At the GGA-PBE level, Sr₂ZrN₂F₂ (No. 139) (at 10 GPa) shows a V/N of 15.7 Å³ per atom.